- Ti2Ni2GeSi (space group R3m): SevenNet-l3i5 (machine-learned potential) incompressibility 176 GPa
- Ba4O3F (space group Pm-3m): HSE06 theoretical E_gap 0.00 eV
- TaZnAl2 (space group I-4m2, No. 119): PBEsol lowest optical phonon frequency at Γ (imaginary shown as negative) 134.3 cm-1, basal-plane resistivity due to electron-phonon scattering at 300 K 14.54 uOhm cm, c-axis ρe-ph at 300 K 12.95 uOhm cm, λe-ph 0.225, mean free path le of conduction electrons at 300 K 11.96 nm
- KAlGeO4 (space group I-4, No. 82): SOGGA11 E_form -2.01 eV atom⁻¹